First-principles data

karelianite (V2O3)
functional: vdW-DF-cx
longitudinal acoustic velocity (vL): 8.79 km/s
transverse sound velocity: 4.75 km/s
θ_Debye: 740 K
lab value: longitudinal speed of sound 7.517 km/s (α-Al2O3 type (trigonal), single crystal, 273 K, Hill average, ultrasonic pulse), transverse speed of sound 4.058 km/s (α-Al2O3 type (trigonal), single crystal, 273 K, Hill average, ultrasonic pulse), Debye temperature 625.2 K (α-Al2O3 type (trigonal), single crystal, 298 K, from elastic constants, from Hill average moduli, ultrasonic pulse)